r2SCAN gives Mn$_4$Fe$_{10}$Hg$_3$ (space group P-4m2) (face: (1 1 2)) a mean surface energy of the equilibrium shape of 0.79 J/m², a share of the equilibrium shape on its main form of face of 64 % and an elongation of the equilibrium shape of 1.

r2SCAN gives Na$_4$UO$_5$ (space group I4/m) (face: (0 0 1)) a mean surface energy of the equilibrium shape of 0.50 J/m², a share of the equilibrium shape on its main form of face of 72 %, a flatness of the equilibrium shape of 1, an elongation of the equilibrium shape of 1.28, a sphericity of the equilibrium shape of 0.80 and a formation energy of a 5 nm particle of -2.468 eV per atom.

r2SCAN predicts that Pd$_{29}$Se$_4$ (space group P-42m) has a mean surface energy of the equilibrium shape of 0.79 J/m², a share of the equilibrium shape on its main form of face of 53 %, a flatness of the equilibrium shape of 2.96, an elongation of the equilibrium shape of 1, a sphericity of the equilibrium shape of 0.77 and a formation energy of a 5 nm particle of 0.052 eV per atom.

r²SCAN+rVV10 predicts that Mn$_4$GaSe$_4$S$_4$ (space group F-43m) has a mean surface energy of the equilibrium shape of 0.28 J/m², a share of the equilibrium shape on its main form of face of 100 %, a flatness of the equilibrium shape of 1, an elongation of the equilibrium shape of 1, a sphericity of the equilibrium shape of 0.81 and a formation energy of a 5 nm particle of -0.720 eV per atom.

r2SCAN predicts that LaPaSe$_2$ (space group R-3m) has a mean surface energy of the equilibrium shape of 0.60 J/m², a share of the equilibrium shape on its main form of face of 100 %, a flatness of the equilibrium shape of 1, an elongation of the equilibrium shape of 1.07, a sphericity of the equilibrium shape of 0.81 and a formation energy of a 5 nm particle of -1.625 eV per atom.

r2SCAN gives CaTi$_2$VSb$_4$ (space group Fmmm) a mean surface energy of the equilibrium shape of 0.62 J/m², a share of the equilibrium shape on its main form of face of 53 %, a flatness of the equilibrium shape of 2.35, an elongation of the equilibrium shape of 1.14, a sphericity of the equilibrium shape of 0.79 and a formation energy of a 5 nm particle of -0.497 eV per atom.

r²SCAN+rVV10 predicts that Nd$_2$YMgO$_5$Cl (space group P2$_1$/c) has a mean surface energy of the equilibrium shape of 0.68 J/m², a share of the equilibrium shape on its main form of face of 63 %, a flatness of the equilibrium shape of 3.36, an elongation of the equilibrium shape of 1.04, a sphericity of the equilibrium shape of 0.71 and a formation energy of a 5 nm particle of -3.371 eV per atom.

r²SCAN+rVV10 gives HgSn$_2$Ge$_{12}$As$_2$ (space group P-3m1) a mean surface energy of the equilibrium shape of 0.53 J/m², a share of the equilibrium shape on its main form of face of 63 %, a flatness of the equilibrium shape of 3.16, an elongation of the equilibrium shape of 1 and a formation energy of a 5 nm particle of 0.144 eV per atom.